DFT results

[HSE06 on r²SCAN geometries] Si (Fd-3m) substitutionally doped with 1.5×10²¹ cm⁻³ Mg (3.12 at.%), periodic array of neutral dopants, at the undoped r2SCAN lattice, no spin-orbit coupling (remark: not checked against measurements; its carriers are neither clearly free nor bound; the valence band edge is ill-defined): calculated mean energy of the second-lowest minority-spin impurity band in the gap (above the valence band edge) = 0.47 eV, calculated bottom of the second-lowest minority-spin impurity band in the gap (above the valence band edge) = 0.27 eV, calculated top of the second-lowest minority-spin impurity band in the gap (above the valence band edge) = 0.90 eV, filling of the second-lowest minority-spin impurity band in the gap = 13 %, share on Mg of the second-lowest minority-spin impurity band in the gap = 7 %, share on Mg's neighbors of the second-lowest minority-spin impurity band in the gap = 42 %